Computed values

Crystal  Case  Functional  Remark  Adsorption energy before reaction (negative if bound) [eV]  E(product) − E(separated reactants) [eV]
otherwise Cl-saturated Si(001)(2×1)  reaction Si4H10(g) → Si2H5* + Si2H5* (dissociative adsorption) at the two atoms of one dimer (bare Si and bare Si), slab model with a 2.36 nm² lateral cell  rev-vdW-DF2//r2SCAN+rVV10  not checked against measurements  -0.84  -2.48